First-principles data

According to r²SCAN+U, Mg30AlVO32 (P4/mmm) has an average Bader volume of Mg of 4.5 Å³, an average Bader volume of Al of 3.4 Å³, an average Bader volume of V of 9.6 Å³ and an average Bader volume of O of 14.2 Å³. At the r2SCAN level, La2Ag3GaAl4 (P-4m2) shows an elastic tensor component C11 of 144 GPa, an elastic tensor component C12 of 36.2 GPa, an elastic tensor component C13 of 65.6 GPa, an elastic tensor component C33 of 116 GPa, an elastic tensor component C44 of 48.2 GPa and an elastic tensor component C66 of 36.6 GPa. At the r²SCAN shifted to the HSE06 gap level, Li7NbN4 (P42/nmc) shows an ordinary refractive index at 589 nm of 2.27 and an index of refraction along c at a wavelength of 589 nm of 2.25. According to r2SCAN, LaScPd (P4/nmm) has a plasma frequency of 4.03 eV, an RMS Fermi velocity of 3.87 ×10⁵ m/s, a bulk resistivity × electron mean free path of 12.1 ×10⁻¹⁶ Ω m², a smallest principal plasma frequency of 3.49 eV, a largest principal plasma frequency of 4.93 eV and a ρλ product along the best axis of 8.39 ×10⁻¹⁶ Ω m². According to r2SCAN, Mn4GeC2As (P-6m2) has a R(450 nm) of 52 %, a R(550 nm) of 51 %, a R(633 nm) of 51 % and a R(650 nm) of 51 %. At the r²SCAN shifted to the HSE06 gap level, Mg3PN (P21/m) shows a calculated blueshift of the absorption onset from the bandgap of 0.12 eV, an energy at which direct absorption first reaches 10 per micrometre of 3.51 eV, a direct contribution to the absorption coefficient at 589 nm of 0.00 per μm and an ideal solar conversion efficiency of a 0.5 micron thick PV cell without phonon-assisted absorption of 12.4 %. According to r2SCAN, Ti2Ta3Rh (C2/m) has a hyperbolic window width of 0.00 eV and an avg. Im ε_inter for λ from 800 to 2500 nm of 54. According to r²SCAN+rVV10, C32H28Br2N8O2 (P-1) has a closest H–O contact distance of 1.06 Å, a closest C–H contact distance of 1.08 Å, a closest C–N contact distance of 1.16 Å, a distance between nearest carbon atoms of 1.36 Å and a closest C–Br contact distance of 1.90 Å. At the HSE06 level, LiCrP2O7 (C2) shows a calculated minimum direct energy gap of 5.07 eV. At the r2SCAN level, CrVSe3 (P21/m) shows a closest V–Se contact distance of 2.40 Å and a closest Cr–Se contact distance of 2.50 Å. According to r2SCAN, Sc8PdAg2 (C2/m) has an elastic tensor component C46 of 0.3 GPa. At the r2SCAN level, Cr2N (P2/c) shows an elastic tensor component C46 of -29.5 GPa.